Computed values

KScZr2O6 (space group P4/mmm); MACE-MPA-0 (machine-learned potential); atomic volume: 14.1 Å³ per atom
RuCo5 (space group P2/m), -0.5% uniaxial strain along [010]; DFT-PBE; atomic volume: 11.4 Å³ per atom